Simulation summary

single boron atom on a suspended single-layer 1H-WS2 membrane with one sulfur atom missing from its upper side by rev-vdW-DF2 on r2SCAN+rVV10 geometries (remark: r2SCAN+rVV10 missed the one such barrier measured; bonds of the sheet break open; partly strain, at r2SCAN+rVV10's lattice constant) → E_TS for permeation (relative to the free atom) -2.16 eV, transition-state energy for passing through, relative to an adatom on the pristine sheet -0.12 eV
one Re atom on free-standing monolayer 1H-MoTe2 with one Te vacancy in the upper face by HSE06+rVV10 on r2SCAN+rVV10 geometries (remark: the same calculation in r2SCAN+rVV10 missed its lab check; the top is a crossing of two electronic states) → energy at the penetration transition state, referenced to the free atom -1.34 eV, energy relative to an adatom on the pristine sheet at the transition state for passing through -0.08 eV
one O atom on free-standing graphene with a Stone-Wales defect by RPBE-D3(0) on r2SCAN+rVV10 geometries (remark: r2SCAN+rVV10 missed the one such barrier measured; bonds of the sheet break open; partly strain, at r2SCAN+rVV10's lattice constant) → E_TS for permeation (relative to the free atom) -0.89 eV, through-sheet TS energy relative to ½ O2 2.00 eV, transition-state energy for passing through, relative to an adatom on the pristine sheet 0.93 eV
one H atom on free-standing monolayer h-BN, single B vacancy with 3 rim atoms replaced by O by r2SCAN+rVV10 (remark: not checked against measurements; roughly relaxed, and needn't be a minimum or a saddle) → E − E_free atom with the atom fixed at the bottleneck of the widest channel 0.92 eV
one Ta atom on free-standing monolayer 1H-MoTe2 with O in place of one Te of the upper face by RPBE on r2SCAN+rVV10 geometries (remark: the same calculation in r2SCAN+rVV10 missed its lab check; the top is a crossing of two electronic states; the path crosses beside the opening) → energy at the penetration transition state, referenced to the free atom -1.41 eV, energy relative to an adatom on the pristine sheet at the transition state for passing through 0.25 eV
single Sc atom on freestanding 1H-MoTe2 monolayer with an Te divacancy formed by removing the top and bottom Te atoms of one column by r2SCAN+rVV10 (remark: this method missed its lab check) → energy at the penetration transition state, referenced to the free atom -3.77 eV, formation energy of the pass-through transition state, referenced to bulk Sc 0.42 eV, energy relative to an adatom on the pristine sheet at the transition state for passing through -1.92 eV
single Zr atom on freestanding 1H-MoTe2 monolayer with an Te divacancy formed by removing the top and bottom Te atoms of one column by rev-vdW-DF2 on r2SCAN+rVV10 geometries (remark: the same calculation in r2SCAN+rVV10 missed its lab check) → energy at the penetration transition state, referenced to the free atom -5.38 eV, energy relative to an adatom on the pristine sheet at the transition state for passing through -2.98 eV
one N atom on free-standing graphene with a 21.8° tilt boundary of pentagons and heptagons by RPBE-D3(0) on r2SCAN+rVV10 geometries (remark: r2SCAN+rVV10 missed the one such barrier measured; bonds of the sheet break open; partly strain, at r2SCAN+rVV10's lattice constant) → E_TS for permeation (relative to the free atom) -1.30 eV, through-sheet TS energy relative to ½ N2 3.73 eV, transition-state energy for passing through, relative to an adatom on the pristine sheet -0.65 eV
one Se atom on free-standing monolayer h-BN with a four-atom hole (one B and its three neighbours) by r2SCAN+rVV10 (remark: r2SCAN+rVV10 missed the one such barrier measured; bonds of the sheet break open) → E_TS for permeation (relative to the free atom) -3.36 eV, transition-state energy for passing through, relative to an adatom on the pristine sheet -2.92 eV
one Br atom on free-standing monolayer 1H-WSe2 with two Se vacancies, one in each face and as close as they can be by RPBE-D3(0) on r2SCAN+rVV10 geometries (remark: r2SCAN+rVV10 missed the one such barrier measured; bonds of the sheet break open; new bonds form within the sheet; an electronic state is unsure; partly strain, at r2SCAN+rVV10's lattice constant) → E_TS for permeation (relative to the free atom) 1.12 eV, through-sheet TS energy relative to ½ Br2 2.24 eV, transition-state energy for passing through, relative to an adatom on the pristine sheet 2.02 eV
free-standing graphene with a Stone-Wales defect and one C atom by HSE06-D3(BJ) on r2SCAN+rVV10 geometries (remark: r2SCAN+rVV10 missed the one such barrier measured; bonds of the sheet break open; changing places with one of the sheet's atoms may be far easier; partly strain, at r2SCAN+rVV10's lattice constant) → E_TS for permeation (relative to the free atom) -3.02 eV, transition-state energy for passing through, relative to an adatom on the pristine sheet -2.05 eV
single Nb atom on unsupported 1H-phase MoTe2 monolayer with one substitutional O at an upper-face Te site by r2SCAN+rVV10 (remark: this method missed its lab check; the top is a crossing of two electronic states) → energy at the penetration transition state, referenced to the free atom -1.31 eV, formation energy of the pass-through transition state, referenced to bulk Nb 5.46 eV, energy relative to an adatom on the pristine sheet at the transition state for passing through 0.86 eV